Compound & Symmetry & Case & Theory & Remark & Result \\
\hline
VS$_2$ (vanadium sulfide) & I$\bar{4}$2d, tetragonal & - & DFT-LDA & - & net magnetic moment 0.33 μB/atom \\
B1 In1 N1 Sb1 & R3m, rhombohedral & - & PET-OMat-S (machine-learned potential) & - & volume 17.7 Å³/atom \\
S4 Si1 Ti1 & Cmmm, orthorhombic & - & PW91 & - & density of states within about 0.4 eV of the Fermi level 0.177 states/eV per atom \\
intermetallic Ag$_5$CuInSn & Pmm2, orthorhombic & 1 + 1 superlattice & PET-MAD-S 1.6 (machine-learned potential) & - & volume 17.8 Å³/atom \\
PtSe$_2$ (platinum selenide) & - & ultrathin sheet, two layers, turned 180°, Se over Se & HSEsol & - & electron affinity 4.52 eV \\
ordered In$_{0.5}$Al$_{0.25}$Ga$_{0.25}$Sb & Pm, monoclinic & 2 + 2 superlattice & SCAN & - & calculated band gap 0.00 eV \\
Sb1 Sc1 Se1 Te2 & - & ultrathin sheet & vdW-DF2 & doubtful & electron affinity 4.89 eV \\
ordered Sn$_{0.25}$Si$_{0.75}$ & P3m1, trigonal & - & DFT (PBE) & - & volume 24.0 Å³/atom \\
Mg$_2$Cu$_2$SnSb (magnesium copper tin antimonide) & P$\bar{4}$m2, tetragonal & 1 + 1 superlattice & DFT (PBEsol) & - & formation energy -0.25 eV/atom \\
Bi1 Br1 In1 P1 & - & ultrathin sheet, two layers, turned 180°, Bi over P & HSE06 hybrid DFT & - & calculated band gap 0.00 eV \\
ordered Mg$_{0.5}$Cd$_{0.5}$Se & I$\bar{4}$2d, tetragonal & - & PET-OMAD-S (machine-learned potential) & - & volume 27.1 Å³/atom \\
SnC (tin carbide) & P6$_3$mc, hexagonal & - & DFT (PBEsol) & - & volume 15.9 Å³/atom \\
GaS (gallium sulfide) & - & ultrathin sheet, two layers, parallel, S over Ga & PBE+D3(BJ) & - & binding energy of the two layers 0.279 J/m² \\
Bi1 Lu1 P1 Sc1 & P2/m, monoclinic & 1 + 1 superlattice & PET-OMat-S (machine-learned potential) & - & bulk modulus 72 GPa \\
ordered CoNiSi$_{1.5}$Ge$_{0.5}$ & Pm, monoclinic & 1 + 1 superlattice & SevenNet-l3i5 (machine-learned potential) & - & shear modulus (Hill average) 41.26 GPa; Young's modulus (Hill average) 114.5 GPa; highest zone-centre vibration of the computed cell 386.5 cm⁻¹ \\
SnBiSbTe4 & - & sheet & optB88-vdW & doubtful & ionization energy 5.37 eV \\
MoSe2 & - & sheet & HSE06@PBE & - & calculated smallest direct gap 2.171 eV \\
Al3 As2 Ga3 P2 Sb2 & Pm, monoclinic & 1 + 1 superlattice & PET-MAD-S 1.6 (machine-learned potential) & - & volume 23.9 Å³/atom \\
MoTe$_2$ (molybdenum telluride) & - & ultrathin sheet, two layers, parallel, Te over Te & r²SCAN+rVV10 & - & ionization energy 4.99 eV \\
Fe2NiB3 & Cmcm & - & r2SCAN meta-GGA & - & calculated band gap 0.00 eV \\
B1 Si2 Ta3 Ti3 & P$\bar{6}$2m, hexagonal & 1 + 1 superlattice & DFT (PBE) & - & volume 15.2 Å³/atom \\
Bi$_2$ScAlO$_6$ (bismuth scandium aluminum oxide) & R3m, rhombohedral & 2 + 2 superlattice & MACE-MPA-0+D3(BJ) (machine-learned potential) & - & formation energy -2.43 eV/atom \\
BiSbSe3 & - & sheet, two layers, parallel, Se over Se & r2SCAN meta-GGA & doubtful & ionization energy 5.71 eV \\
ordered In$_{0.5}$Ga$_{0.5}$S & - & ultrathin sheet & PBE+D3 & doubtful & electron affinity 4.23 eV \\